| Crystal | Case | Functional | Remark | Stable charge across the gap of β-Ga2O3 [e] |
|---|---|---|---|---|
| an O vacancy with added F near the interface of amorphous Al2O3 on β-Ga2O3(-201) | 1.1 Å into the β-Ga2O3 from interface 1 | r2SCAN | one site in one model; shallow levels aren't counted | 1 |